Simulation summary

SnZn2AuBa in I4mm, no. 107; r²SCAN; K0: 59 GPa
RuGe2 in C2/m, no. 12; r²SCAN; K0: 150 GPa
Zn4AuRh3 in Pmmm, no. 47; r²SCAN; K0: 181 GPa
RbScSe2O7 in R-3m, no. 166; r²SCAN; K0: 33 GPa
CaPtZnSi2 in I-4m2; r²SCAN; K0: 111 GPa
Mo3YLiO8 in P3m1, no. 156; r2SCAN+U; K0: 127 GPa
RuY3Sr in P6_3/mmc, no. 194; r²SCAN; K0: 32 GPa
AuZrHfN in Cmcm, no. 63; r²SCAN; K0: 187 GPa